Computed values

r²SCAN run on reduced-density amorphous InGaZnO4 (ρ = 5.24 g cm⁻³), In atom (bonded to 6 O; 3.57 Å from the defect) at interstitial H (charge -1; as a hydroxyl; nearest metals Ga at 2.5 Å, In at 2.6 Å, In at 2.8 Å, In at 2.8 Å and In at 3.1 Å) (remark: such values missed their lab check, which had only other elements; a learned potential made the glass; metals trap two of the electrons, and in HSE06 such forms are almost never as stable as charge +1; the sign means little, as η is near 1) finished: C_Q(¹¹⁵In) = 189 MHz, quadrupole asymmetry parameter η = 0.97